Simulation summary

When the neutral H interstitial in orthorhombic TiPN3 (space group Amm2, orthorhombic) (calculated in a cell of 30 atoms) is calculated with PBEsol, the maximum displacement of a host atom from its unrelaxed position is 0.333 angstrom.
We ran PBE on orthorhombic SRO(100) (11.0 Å thick film) and found that its average DOS within approximately ±0.2 eV of the Fermi level is 0.957 states/eV per atom.
We ran PBEsol on orthorhombic AlIn2P2Sb (space group Imm2, orthorhombic) and found that its calculated Eg (direct) is 0.302 eV.
We ran PBE on monoclinic ZrHf2C2N (space group P2/m, monoclinic) and found that its average DOS within approximately ±0.4 eV of the Fermi level is 0.188 states/eV per atom.
We ran PBEsol on orthorhombic MoW2Ge2Si4 (space group Fmm2, orthorhombic) (remark: without LO-TO splitting) and found that its top zone-centre optical mode is 417 cm⁻¹.
We ran LDA on a 2D form of InBi2SbTe6 (remark: doubtful) and found that its VBM depth below vacuum is 5.27 eV.
We ran AM05 on a neutral Zn vacancy in Sc2ZnAl (space group Fm-3m) (32-atom cell, from the pure elements) (remark: doubtful: it includes the strain energy of another functional's geometry) and found that its energy of formation is 1.84 eV.
When a 2D form of monoclinic SnZrTe4 (space group P2/m, monoclinic) (2 monolayers) is calculated with PBE, the calculated band gap is 0.00 eV.
When triclinic H5As2PO10 (space group P-1, triclinic) is calculated with rev-vdW-DF2, the ΔEf is -1.28 eV atom⁻¹.
We ran LDA on C substituting for N (site 2 of 4) in GeSi2N4 (space group P21/m) (1 in 16) and found that its calculated maximum gap around the Fermi energy is 2.865 eV and its calculated gap between the highest occupied and lowest unoccupied levels is 0.234 eV.
When rutile vanadium dioxide(100) (space group P42/mnm, tetragonal) (4.5 Å thick film) is calculated with r2SCAN, the average DOS within approximately ±0.2 eV of the Fermi level is 0.334 states/eV per atom, the spin polarization near EF is 100 % and the maximum atom-resolved spin moment is 1.088 Bohr magnetons.
When a 2D form of monoclinic MoWTe4 (space group Cm, monoclinic) (layer count 1) is calculated with vdW-DF2 (remark: doubtful: it includes the strain energy of another functional's geometry), the ΔEf is 0.24 eV atom⁻¹.